formula, case, theory, remark, "log10 k_hop(100 °C) in s⁻¹, minimum-Ea H⁺ transfer to a neighbouring O, defect charge +1", "log10 k_hop(250 °C) in s⁻¹, minimum-Ea H⁺ transfer to a neighbouring O, defect charge +1"
low-density a-InGaZnO4 (5.53 g/cm³) with interstitial H, mean of the values at the individual sites, r2SCAN + transition-state theory, a learned potential made the glass; not checked against measurements, 4.6, 6.9